Calculated properties

crystal	symmetry	theory	E_f [eV atom⁻¹]
KPd2H	No. 227	mBEEF	-0.24